First-principles data

Formula; Space group; Case; Method; Remark; Ionisation energy [eV]
Al4PAs3; P3m1; (11-20) facet, film 9.9 angstroms in thickness; WC; -; 5.53
YGaF6 (yttrium gallium fluoride); Fm-3m; (001) facet, film 4.1 angstroms in thickness; r2SCAN; -; 8.52
zinc-blende BP; F-43m; (110) surface, 19.2 Å film; HSE06; doubtful: the result may have an error that comes from the set-up or the analysis; 5.96
TlSe-type InGaSe2; -; (100) facet, film 4.0 angstroms in thickness; v2-sregTM; -; 5.49